[r²SCAN with a full core hole] amorphous InGaZnO4 quenched at 270 K/ps, O atom (neighbours Zn at 1.85 Å (which has 3 O), In at 2.03 Å (4 O), In at 2.22 Å (6 O); 3.19 Å from the defect) at an O vacancy (charge +2; the missing O was bonded to 2 In and 1 Zn; nearest metals Zn at 2.0 Å, In at 2.0 Å, In at 2.6 Å, Ga at 3.1 Å and Ga at 3.2 Å), broadening = 1 eV, energy calibrated to expt. ZnO peak (remark: such values missed their lab check; a learned potential made the glass): O K-edge absorption threshold (taken at a cross-section of 0.25 Mb) = 530.84 eV, spectral centroid Ec of the oxygen K-edge absorption in the range 528 to 548 eV = 538.43 eV, oxygen K-edge absorption peak energy (1st of 3 peaks) = 533.9 eV, energy position of oxygen K-edge XANES peak 2 of 3 = 539.7 eV, photon energy at the 3rd of 3 O K-edge absorption maxima = 543.6 eV
[r²SCAN with a full core hole] amorphous multicomponent oxide with In, Ga and Zn cations in a mole ratio of 3:1:2, O atom (neighbours Ga at 1.85 Å (which has 4 O), Zn at 2.06 Å (4 O), In at 2.08 Å (5 O)), pristine, quenched model 6, 1 eV broadening, energies calibrated against the measured ZnO peak (remark: such values missed their lab check; a learned potential made the glass): O K-edge absorption threshold (taken at a cross-section of 0.25 Mb) = 531.72 eV, spectral centroid Ec of the oxygen K-edge absorption in the range 528 to 548 eV = 538.37 eV, oxygen K-shell absorption peak energy Ep (only peak) = 534.3 eV
[LAK with a full core hole on r²SCAN geometries] amorphous multicomponent oxide with In, Ga and Zn cations in a mole ratio of 3:1:1, O atom (of a hydroxyl; neighbours Ga at 1.92 Å (which has 6 O), Zn at 2.03 Å (5 O), In at 2.59 Å (6 O); H at 0.984 Å; 0.98 Å from the defect) at interstitial H (charge +1; as a hydroxyl; nearest metals Ga at 2.4 Å, Zn at 2.4 Å, Zn at 2.7 Å, In at 3.0 Å and In at 3.2 Å), broadening = 1 eV, energy calibrated to expt. ZnO peak (remark: such values missed their lab check; a learned potential made the glass): O K-edge absorption threshold (taken at a cross-section of 0.25 Mb) = 533.99 eV, spectral centroid Ec of the oxygen K-edge absorption in the range 528 to 548 eV = 539.65 eV, oxygen K-edge absorption peak energy (1st of 2 peaks) = 536.2 eV, energy position of oxygen K-edge XANES peak 2 of 2 = 539.9 eV
[r²SCAN with a full core hole] indium zinc oxide (amorphous, 1 In per 3 Zn), O atom (neighbours In at 2.03 Å (which has 6 O), In at 2.07 Å (5 O), In at 2.10 Å (6 O)), pristine, quenched model 7, 1 eV broadening, energies calibrated against the measured ZnO peak (remark: such values missed their lab check; a learned potential made the glass): O K-edge absorption threshold (taken at a cross-section of 0.25 Mb) = 531.41 eV, spectral centroid Ec of the oxygen K-edge absorption in the range 528 to 548 eV = 538.51 eV, oxygen K-edge absorption peak energy (1st of 4 peaks) = 533.0 eV, energy position of oxygen K-edge XANES peak 2 of 4 = 538.6 eV, photon energy at the 3rd of 4 O K-edge absorption maxima = 542.9 eV, location of the 4th of 4 maxima in the O K-edge absorption cross-section = 547.1 eV
[LAK with a full core hole on r²SCAN geometries] amorphous multicomponent oxide with In, Ga and Zn cations in a mole ratio of 5:1:3, O atom (of a hydroxyl; neighbours In at 2.12 Å (which has 5 O), In at 2.25 Å (6 O), In at 2.44 Å (6 O); H at 1.042 Å; 1.04 Å from the defect) at interstitial H (charge +1; as a hydroxyl; nearest metals In at 2.6 Å, In at 2.6 Å, In at 2.7 Å, In at 2.7 Å and In at 2.8 Å), broadening = 1 eV, energy calibrated to expt. ZnO peak (remark: such values missed their lab check; a learned potential made the glass): O K-edge absorption threshold (taken at a cross-section of 0.25 Mb) = 532.47 eV, spectral centroid Ec of the oxygen K-edge absorption in the range 528 to 548 eV = 539.68 eV, oxygen K-edge absorption peak energy (1st of 4 peaks) = 533.6 eV, energy position of oxygen K-edge XANES peak 2 of 4 = 537.9 eV, photon energy at the 3rd of 4 O K-edge absorption maxima = 540.6 eV, location of the 4th of 4 maxima in the O K-edge absorption cross-section = 546.0 eV
[r²SCAN with a full core hole] amorphous multicomponent oxide with In, Ga and Zn cations in a mole ratio of 2:3:1, O atom (neighbours Ga at 1.83 Å (which has 4 O), Ga at 1.85 Å (4 O), In at 2.19 Å (6 O)), pristine, quenched model 1, 1 eV broadening, energies calibrated against the measured ZnO peak (remark: such values missed their lab check; a learned potential made the glass): O K-edge absorption threshold (taken at a cross-section of 0.25 Mb) = 532.61 eV, spectral centroid Ec of the oxygen K-edge absorption in the range 528 to 548 eV = 538.54 eV, oxygen K-shell absorption peak energy Ep (only peak) = 536.0 eV
[LAK with a full core hole on r²SCAN geometries] amorphous-phase In2O3, O atom (neighbours In at 2.15 Å (which has 5 O), In at 2.16 Å (6 O), In at 2.18 Å (6 O), In at 2.42 Å (5 O); 2.75 Å from the defect) at an O vacancy (charge 0; the missing O was bonded to 4 In; nearest metals In at 1.8 Å, In at 1.9 Å, In at 2.2 Å, In at 2.9 Å and In at 3.5 Å), broadening = 1 eV, energy calibrated to expt. ZnO peak (remark: such values missed their lab check; a learned potential made the glass; it may ionize in a larger cell): O K-edge absorption threshold (taken at a cross-section of 0.25 Mb) = 531.35 eV, spectral centroid Ec of the oxygen K-edge absorption in the range 528 to 548 eV = 538.18 eV, oxygen K-edge absorption peak energy (1st of 4 peaks) = 533.1 eV, energy position of oxygen K-edge XANES peak 2 of 4 = 535.4 eV, photon energy at the 3rd of 4 O K-edge absorption maxima = 538.7 eV, location of the 4th of 4 maxima in the O K-edge absorption cross-section = 543.7 eV
[r²SCAN with a full core hole] amorphous multicomponent oxide with In, Ga and Zn cations in a mole ratio of 1:3:2, O atom (neighbours Ga at 1.82 Å (which has 4 O), Ga at 1.92 Å (4 O), Zn at 1.99 Å (4 O)), pristine, quenched model 5, 1 eV broadening, energies calibrated against the measured ZnO peak (remark: such values missed their lab check; a learned potential made the glass): O K-edge absorption threshold (taken at a cross-section of 0.25 Mb) = 532.37 eV, spectral centroid Ec of the oxygen K-edge absorption in the range 528 to 548 eV = 538.85 eV, oxygen K-edge absorption peak energy (1st of 3 peaks) = 534.2 eV, energy position of oxygen K-edge XANES peak 2 of 3 = 538.0 eV, photon energy at the 3rd of 3 O K-edge absorption maxima = 541.4 eV
[r²SCAN with half a core hole] amorphous multicomponent oxide with In, Ga and Zn cations in a mole ratio of 1:4:1, O atom (neighbours Ga at 1.85 Å (which has 4 O), Ga at 1.87 Å (4 O), Ga at 1.91 Å (5 O); 2.41 Å from the defect) at an O vacancy (charge +2; the missing O was bonded to 1 In and 3 Ga; nearest metals Ga at 2.1 Å, Ga at 2.2 Å, Ga at 2.3 Å, In at 2.5 Å and Ga at 3.1 Å), broadening = 1 eV, energy calibrated to expt. ZnO peak (remark: such values missed their lab check; a learned potential made the glass; includes a lasting rearrangement of the glass): O K-edge absorption threshold (taken at a cross-section of 0.25 Mb) = 533.10 eV, spectral centroid Ec of the oxygen K-edge absorption in the range 528 to 548 eV = 539.44 eV, oxygen K-edge absorption peak energy (1st of 2 peaks) = 535.7 eV, energy position of oxygen K-edge XANES peak 2 of 2 = 537.8 eV
[LAK with a full core hole on r²SCAN geometries] amorphous multicomponent oxide with In, Ga and Zn cations in a mole ratio of 4:1:1, random O atom, undefected (remark: such values missed their lab check; a learned potential made the glass): mean O K-edge absorption onset over 56 sites (cross-section threshold 0.25 Mb, 1 eV broadening, calibrated to the measured ZnO peak) = 531.77 eV, O K-edge XANES onset energy (minimum across 56 sites, 0.25 Mb cross-section criterion, 1 eV broadening, energy scale aligned with the measured ZnO peak) = 530.85 eV, highest site-resolved O K-edge NEXAFS onset (56 sites, threshold of 0.25 Mb, spectra broadened by 1 eV and calibrated to the experimental peak of ZnO) = 532.73 eV, 1σ(E_onset) for O K-edge absorption over 56 sites = 0.44 eV, site-averaged oxygen K-edge X-ray absorption onset for the 9 atoms bound to 2 indium and 1 gallium (taken at 0.25 Mb after 1 eV broadening and calibration to the experimental peak of ZnO) = 531.86 eV
[r²SCAN with a full core hole] gallium zinc oxide (amorphous, 5 Ga per 1 Zn), O atom (neighbours Ga at 1.83 Å (which has 4 O), Ga at 1.84 Å (5 O), Zn at 2.03 Å (5 O)), no defects, quench no. 4, restructured to lower energy, spectral broadening 1 eV, energy calibration based on the experimental peak position of ZnO (remark: such values missed their lab check; a learned potential made the glass): O K-edge absorption threshold (taken at a cross-section of 0.25 Mb) = 532.70 eV, spectral centroid Ec of the oxygen K-edge absorption in the range 528 to 548 eV = 538.67 eV, oxygen K-edge absorption peak energy (1st of 3 peaks) = 534.2 eV, energy position of oxygen K-edge XANES peak 2 of 3 = 536.8 eV, photon energy at the 3rd of 3 O K-edge absorption maxima = 540.0 eV
[r²SCAN with a full core hole] indium gallium oxide (amorphous, 2 In per 1 Ga), mean spectrum of 8 random O atoms, pristine, quenched model 2, 1 eV broadening, energies calibrated against the measured ZnO peak (remark: such values missed their lab check; a learned potential made the glass): O K-edge absorption threshold (taken at a cross-section of 0.25 Mb) = 531.95 eV, spectral centroid Ec of the oxygen K-edge absorption in the range 528 to 548 eV = 538.49 eV, oxygen K-edge absorption peak energy (1st of 2 peaks) = 534.5 eV, energy position of oxygen K-edge XANES peak 2 of 2 = 538.4 eV
[r²SCAN with a full core hole] amorphous-phase Ga2O3, O atom (neighbours Ga at 1.77 Å (which has 4 O), Ga at 1.78 Å (4 O); 1.89 Å from the defect) at an O vacancy (charge +2; the missing O was bonded to 3 Ga; nearest metals Ga at 2.4 Å, Ga at 2.7 Å, Ga at 2.8 Å, Ga at 3.0 Å and Ga at 3.0 Å), broadening = 1 eV, energy calibrated to expt. ZnO peak (remark: such values missed their lab check; a learned potential made the glass): O K-edge absorption threshold (taken at a cross-section of 0.25 Mb) = 531.35 eV, spectral centroid Ec of the oxygen K-edge absorption in the range 528 to 548 eV = 538.74 eV, oxygen K-edge absorption peak energy (1st of 4 peaks) = 535.9 eV, energy position of oxygen K-edge XANES peak 2 of 4 = 538.0 eV, photon energy at the 3rd of 4 O K-edge absorption maxima = 541.4 eV, location of the 4th of 4 maxima in the O K-edge absorption cross-section = 545.6 eV
[LAK with a full core hole on r²SCAN geometries] indium gallium oxide (amorphous, 3 In per 1 Ga), O atom (neighbours In at 2.10 Å (which has 5 O), In at 2.14 Å (5 O), In at 2.18 Å (5 O); 2.86 Å from the defect) at an O vacancy (charge +2; the missing O was bonded to 4 In; nearest metals In at 2.2 Å, In at 2.4 Å, In at 2.7 Å, In at 2.7 Å and In at 3.3 Å), broadening = 1 eV, energy calibrated to expt. ZnO peak (remark: such values missed their lab check; a learned potential made the glass; includes a lasting rearrangement of the glass): O K-edge absorption threshold (taken at a cross-section of 0.25 Mb) = 530.68 eV, spectral centroid Ec of the oxygen K-edge absorption in the range 528 to 548 eV = 537.91 eV, oxygen K-edge absorption peak energy (1st of 3 peaks) = 532.2 eV, energy position of oxygen K-edge XANES peak 2 of 3 = 537.3 eV, photon energy at the 3rd of 3 O K-edge absorption maxima = 539.7 eV
[r²SCAN with half a core hole] indium zinc oxide (amorphous, 1 In per 2 Zn), O atom (neighbours Zn at 1.99 Å (which has 4 O), In at 2.14 Å (6 O), In at 2.17 Å (6 O), In at 2.17 Å (5 O)), pristine, quenched model 1, 1 eV broadening, energies calibrated against the measured ZnO peak (remark: such values missed their lab check; a learned potential made the glass): O K-edge absorption threshold (taken at a cross-section of 0.25 Mb) = 531.66 eV, spectral centroid Ec of the oxygen K-edge absorption in the range 528 to 548 eV = 538.65 eV, oxygen K-edge absorption peak energy (1st of 2 peaks) = 534.2 eV, energy position of oxygen K-edge XANES peak 2 of 2 = 539.6 eV
[r²SCAN with a full core hole] amorphous multicomponent oxide with In, Ga and Zn cations in a mole ratio of 1:1:2, O atom (neighbours Ga at 1.78 Å (which has 4 O), In at 2.05 Å (5 O), Zn at 2.10 Å (5 O)), pristine, quenched model 5, 1 eV broadening, energies calibrated against the measured ZnO peak (remark: such values missed their lab check; a learned potential made the glass): O K-edge absorption threshold (taken at a cross-section of 0.25 Mb) = 531.38 eV, spectral centroid Ec of the oxygen K-edge absorption in the range 528 to 548 eV = 538.68 eV, oxygen K-edge absorption peak energy (1st of 5 peaks) = 533.3 eV, energy position of oxygen K-edge XANES peak 2 of 5 = 535.3 eV, photon energy at the 3rd of 5 O K-edge absorption maxima = 538.1 eV, location of the 4th of 5 maxima in the O K-edge absorption cross-section = 542.2 eV
[r²SCAN with a full core hole] amorphous multicomponent oxide with In, Ga and Zn cations in a mole ratio of 1:2:1, O atom (neighbours Ga at 1.89 Å (which has 5 O), Ga at 1.89 Å (5 O), Zn at 1.98 Å (4 O)), pristine, quenched model 8, 1 eV broadening, energies calibrated against the measured ZnO peak (remark: such values missed their lab check; a learned potential made the glass): O K-edge absorption threshold (taken at a cross-section of 0.25 Mb) = 532.54 eV, spectral centroid Ec of the oxygen K-edge absorption in the range 528 to 548 eV = 538.43 eV, oxygen K-shell absorption peak energy Ep (only peak) = 534.9 eV
[r²SCAN with half a core hole] gallium zinc oxide (amorphous, 1 Ga per 2 Zn), O atom (neighbours Ga at 1.87 Å (which has 4 O), Zn at 1.98 Å (4 O), Zn at 2.00 Å (4 O), Zn at 2.09 Å (4 O)), pristine, quenched model 2, 1 eV broadening, energies calibrated against the measured ZnO peak (remark: such values missed their lab check; a learned potential made the glass): O K-edge absorption threshold (taken at a cross-section of 0.25 Mb) = 532.59 eV, spectral centroid Ec of the oxygen K-edge absorption in the range 528 to 548 eV = 538.95 eV, oxygen K-shell absorption peak energy Ep (only peak) = 537.3 eV
[LAK with a full core hole on r²SCAN geometries] amorphous In-Zn oxide (In:Zn = 1:5), O atom (neighbours Zn at 1.91 Å (which has 4 O), Zn at 1.93 Å (4 O), In at 2.02 Å (5 O)), defect-free, quenched sample 6, 1 eV broadening, energy scale calibrated to ZnO's measured peak (remark: such values missed their lab check; a learned potential made the glass): O K-edge absorption threshold (taken at a cross-section of 0.25 Mb) = 531.30 eV, spectral centroid Ec of the oxygen K-edge absorption in the range 528 to 548 eV = 538.73 eV, oxygen K-edge absorption peak energy (1st of 4 peaks) = 533.8 eV, energy position of oxygen K-edge XANES peak 2 of 4 = 537.4 eV, photon energy at the 3rd of 4 O K-edge absorption maxima = 539.2 eV, location of the 4th of 4 maxima in the O K-edge absorption cross-section = 546.5 eV
[LAK with a full core hole on r²SCAN geometries] gallium zinc oxide (amorphous, 2 Ga per 1 Zn), O atom (neighbours Ga at 1.90 Å (which has 4 O), Ga at 1.93 Å (5 O), Zn at 2.05 Å (6 O), Zn at 2.12 Å (4 O)), pristine, quenched model 1, 1 eV broadening, energies calibrated against the measured ZnO peak (remark: such values missed their lab check; a learned potential made the glass): O K-edge absorption threshold (taken at a cross-section of 0.25 Mb) = 532.77 eV, spectral centroid Ec of the oxygen K-edge absorption in the range 528 to 548 eV = 538.85 eV, oxygen K-edge absorption peak energy (1st of 4 peaks) = 534.7 eV, energy position of oxygen K-edge XANES peak 2 of 4 = 537.0 eV, photon energy at the 3rd of 4 O K-edge absorption maxima = 539.3 eV, location of the 4th of 4 maxima in the O K-edge absorption cross-section = 542.1 eV
[LAK with a full core hole on r²SCAN geometries] amorphous In-Ga-Zn oxide (In:Ga:Zn = 10:1:1), O atom (neighbours In at 2.12 Å (which has 6 O), In at 2.18 Å (6 O), In at 2.20 Å (6 O), In at 2.30 Å (6 O)), defect-free, quenched sample 7, 1 eV broadening, energy scale calibrated to ZnO's measured peak (remark: such values missed their lab check; a learned potential made the glass): O K-edge absorption threshold (taken at a cross-section of 0.25 Mb) = 531.73 eV, spectral centroid Ec of the oxygen K-edge absorption in the range 528 to 548 eV = 538.23 eV, oxygen K-edge absorption peak energy (1st of 3 peaks) = 533.4 eV, energy position of oxygen K-edge XANES peak 2 of 3 = 538.7 eV, photon energy at the 3rd of 3 O K-edge absorption maxima = 544.5 eV
[LAK with a full core hole on r²SCAN geometries] amorphous In-Ga-Zn oxide (In:Ga:Zn = 5:1:6), O atom (of a hydroxyl; neighbours In at 2.12 Å (which has 5 O), In at 2.14 Å (5 O), In at 2.63 Å (6 O); H at 0.991 Å; 0.99 Å from the defect) at interstitial H (charge +1; as a hydroxyl; nearest metals Ga at 2.6 Å, In at 2.7 Å, In at 2.8 Å, In at 2.9 Å and Zn at 3.3 Å), 1 eV broadening, energy scale calibrated to ZnO's measured peak (remark: such values missed their lab check; a learned potential made the glass): O K-edge absorption threshold (taken at a cross-section of 0.25 Mb) = 533.36 eV, spectral centroid Ec of the oxygen K-edge absorption in the range 528 to 548 eV = 539.25 eV, oxygen K-edge absorption peak energy (1st of 3 peaks) = 534.4 eV, energy position of oxygen K-edge XANES peak 2 of 3 = 538.3 eV, photon energy at the 3rd of 3 O K-edge absorption maxima = 545.4 eV
[r²SCAN with half a core hole] indium zinc oxide (amorphous, 1 In per 1 Zn), O atom (neighbours Zn at 1.98 Å (which has 4 O), Zn at 2.00 Å (4 O), In at 2.10 Å (4 O), In at 2.39 Å (6 O)), pristine, quenched model 6, 1 eV broadening, energies calibrated against the measured ZnO peak (remark: such values missed their lab check; a learned potential made the glass): O K-edge absorption threshold (taken at a cross-section of 0.25 Mb) = 531.54 eV, spectral centroid Ec of the oxygen K-edge absorption in the range 528 to 548 eV = 538.53 eV, oxygen K-edge absorption peak energy (1st of 2 peaks) = 535.6 eV, energy position of oxygen K-edge XANES peak 2 of 2 = 547.0 eV
[r²SCAN with a full core hole] indium zinc oxide (amorphous, 5 In per 1 Zn), O atom (neighbours Zn at 1.88 Å (which has 4 O), In at 2.02 Å (5 O), In at 2.08 Å (6 O); 3.49 Å from the defect) at an O vacancy (charge +2; the missing O was bonded to 4 In; nearest metals In at 2.3 Å, In at 2.7 Å, In at 2.7 Å, In at 2.9 Å and In at 3.5 Å), broadening = 1 eV, energy calibrated to expt. ZnO peak (remark: such values missed their lab check; a learned potential made the glass; includes a lasting rearrangement of the glass): O K-edge absorption threshold (taken at a cross-section of 0.25 Mb) = 531.35 eV, spectral centroid Ec of the oxygen K-edge absorption in the range 528 to 548 eV = 538.72 eV, oxygen K-edge absorption peak energy (1st of 5 peaks) = 533.4 eV, energy position of oxygen K-edge XANES peak 2 of 5 = 536.3 eV, photon energy at the 3rd of 5 O K-edge absorption maxima = 537.8 eV, location of the 4th of 5 maxima in the O K-edge absorption cross-section = 542.6 eV
[r²SCAN with half a core hole] indium gallium oxide (amorphous, 1 In per 1 Ga), O atom (neighbours In at 2.05 Å (which has 4 O), In at 2.19 Å (5 O), In at 2.22 Å (6 O)), pristine, quenched model 6, 1 eV broadening, energies calibrated against the measured ZnO peak (remark: such values missed their lab check; a learned potential made the glass): O K-edge absorption threshold (taken at a cross-section of 0.25 Mb) = 530.88 eV, spectral centroid Ec of the oxygen K-edge absorption in the range 528 to 548 eV = 538.16 eV, oxygen K-edge absorption peak energy (1st of 4 peaks) = 532.7 eV, energy position of oxygen K-edge XANES peak 2 of 4 = 534.0 eV, photon energy at the 3rd of 4 O K-edge absorption maxima = 537.7 eV, location of the 4th of 4 maxima in the O K-edge absorption cross-section = 545.2 eV
[LAK with a full core hole on r²SCAN geometries] gallium zinc oxide (amorphous, 1 Ga per 1 Zn), O atom (neighbours Ga at 1.81 Å (which has 5 O), Ga at 1.84 Å (4 O), Zn at 2.06 Å (4 O)), pristine, quenched model 3, 1 eV broadening, energies calibrated against the measured ZnO peak (remark: such values missed their lab check; a learned potential made the glass): O K-edge absorption threshold (taken at a cross-section of 0.25 Mb) = 532.40 eV, spectral centroid Ec of the oxygen K-edge absorption in the range 528 to 548 eV = 538.78 eV, oxygen K-edge absorption peak energy (1st of 3 peaks) = 534.7 eV, energy position of oxygen K-edge XANES peak 2 of 3 = 537.7 eV, photon energy at the 3rd of 3 O K-edge absorption maxima = 546.5 eV
[r²SCAN with half a core hole] amorphous In-Ga-Zn oxide (In:Ga:Zn = 1:3:6), O atom (of those within 4 Å) whose 1s level changes most at an O vacancy (charge 0) (remark: such values missed their lab check; a learned potential made the glass; some sites may ionize in a larger cell; some sites include a lasting rearrangement of the glass): site-averaged oxygen K-edge X-ray absorption onset for the 9 atoms bound to 1 gallium and 3 zinc (taken at 0.25 Mb after 1 eV broadening and calibration to the experimental peak of ZnO) = 531.93 eV, O K-edge onset for O bonded to 1 In + 1 Ga + 2 Zn (σ = 0.25 Mb, 1 eV broadening, calibrated to expt. ZnO peak, avg. of 5 sites) = 531.78 eV, site-averaged oxygen K-edge X-ray absorption onset for the 3 atoms bound to 1 indium and 3 zinc (taken at 0.25 Mb after 1 eV broadening and calibration to the experimental peak of ZnO) = 531.46 eV, O K-edge XAS centroid (528–548 eV, 1 eV broadening, calibrated to the measured ZnO peak, averaged over 33 sites) = 538.82 eV, min E_centroid across 33 sites for O K-edge XAS (528–548 eV, 1 eV broadening, calibrated on the measured ZnO peak) = 538.17 eV, centre of gravity of the oxygen K-edge X-ray absorption from 528 to 548 eV, with 1 eV broadening and the energy scale set by the measured ZnO peak, largest of 33 site values = 539.53 eV
[r²SCAN with a full core hole] gallium zinc oxide (amorphous, 1 Ga per 5 Zn), O atom (neighbours Ga at 1.85 Å (which has 4 O), Zn at 1.95 Å (4 O), Zn at 1.98 Å (4 O), Zn at 2.29 Å (5 O)), pristine, quenched model 6, 1 eV broadening, energies calibrated against the measured ZnO peak (remark: such values missed their lab check; a learned potential made the glass): O K-edge absorption threshold (taken at a cross-section of 0.25 Mb) = 532.50 eV, spectral centroid Ec of the oxygen K-edge absorption in the range 528 to 548 eV = 538.47 eV, oxygen K-edge absorption peak energy (1st of 3 peaks) = 535.2 eV, energy position of oxygen K-edge XANES peak 2 of 3 = 537.7 eV, photon energy at the 3rd of 3 O K-edge absorption maxima = 543.2 eV
[r²SCAN with half a core hole] amorphous multicomponent oxide with In, Ga and Zn cations in a mole ratio of 1:1:4, O atom (neighbours Zn at 2.00 Å (which has 4 O), Zn at 2.02 Å (4 O), In at 2.21 Å (5 O), In at 2.34 Å (6 O)), pristine, quenched model 5, 1 eV broadening, energies calibrated against the measured ZnO peak (remark: such values missed their lab check; a learned potential made the glass): O K-edge absorption threshold (taken at a cross-section of 0.25 Mb) = 531.48 eV, spectral centroid Ec of the oxygen K-edge absorption in the range 528 to 548 eV = 538.18 eV, oxygen K-edge absorption peak energy (1st of 2 peaks) = 533.3 eV, energy position of oxygen K-edge XANES peak 2 of 2 = 536.8 eV
[LAK with a full core hole on r²SCAN geometries] indium gallium oxide (amorphous, 1 In per 2 Ga), O atom (neighbours Ga at 1.96 Å (which has 5 O), Ga at 2.02 Å (5 O), In at 2.14 Å (5 O), Ga at 2.24 Å (6 O)), pristine, quenched model 1, 1 eV broadening, energies calibrated against the measured ZnO peak (remark: such values missed their lab check; a learned potential made the glass): O K-edge absorption threshold (taken at a cross-section of 0.25 Mb) = 532.39 eV, spectral centroid Ec of the oxygen K-edge absorption in the range 528 to 548 eV = 538.49 eV, oxygen K-edge absorption peak energy (1st of 3 peaks) = 534.0 eV, energy position of oxygen K-edge XANES peak 2 of 3 = 538.9 eV, photon energy at the 3rd of 3 O K-edge absorption maxima = 544.0 eV
[LAK with a full core hole on r²SCAN geometries] amorphous In-Ga oxide (In:Ga = 1:5), O atom (neighbours Ga at 1.91 Å (which has 5 O), Ga at 2.02 Å (5 O), In at 2.05 Å (6 O), In at 2.23 Å (6 O)), defect-free, quenched sample 3, 1 eV broadening, energy scale calibrated to ZnO's measured peak (remark: such values missed their lab check; a learned potential made the glass): O K-edge absorption threshold (taken at a cross-section of 0.25 Mb) = 532.51 eV, spectral centroid Ec of the oxygen K-edge absorption in the range 528 to 548 eV = 538.86 eV, oxygen K-edge absorption peak energy (1st of 3 peaks) = 534.4 eV, energy position of oxygen K-edge XANES peak 2 of 3 = 537.7 eV, photon energy at the 3rd of 3 O K-edge absorption maxima = 539.9 eV
[r²SCAN with a full core hole] amorphous multicomponent oxide with In, Ga and Zn cations in a mole ratio of 2:1:1, hydroxyl's O at interstitial H (charge +1) (remark: such values missed their lab check; a learned potential made the glass; some sites aren't minima in HSE06; some sites include a lasting rearrangement of the glass): mean O K-edge absorption onset over 33 sites (cross-section threshold 0.25 Mb, 1 eV broadening, calibrated to the measured ZnO peak) = 533.49 eV, O K-edge XANES onset energy (minimum across 33 sites, 0.25 Mb cross-section criterion, 1 eV broadening, energy scale aligned with the measured ZnO peak) = 532.72 eV, highest site-resolved O K-edge NEXAFS onset (33 sites, threshold of 0.25 Mb, spectra broadened by 1 eV and calibrated to the experimental peak of ZnO) = 534.55 eV, 1σ(E_onset) for O K-edge absorption over 33 sites = 0.44 eV, site-averaged oxygen K-edge X-ray absorption onset for the 7 atoms bound to 2 indium and 1 zinc (taken at 0.25 Mb after 1 eV broadening and calibration to the experimental peak of ZnO) = 533.16 eV, photon energy at which the O K-edge absorption cross-section rises to 0.25 Mb (mean of the 8 sites where the absorber is bonded to 3 In, 1 eV broadening, calibrated on the experimental ZnO peak) = 533.27 eV